Crystal & System & Theory & Remark & Sliding energy relative to the AbbA BaB registry [meV per unit cell] & Vertical distance between the nearest atomic planes of adjacent layers [Å] & Electrostatic potential jump from the vacuum below to the vacuum above [mV] \\
\hline
antiparallel bilayer of H-WTe2 on GaS in AbbA AcA stacking & stacking order: bottom → top, anions: uppercase, in-plane lattices: strained to match & r2SCAN+rVV10 & not checked against measurements & 71.26 & 4.030 & -14.3 \\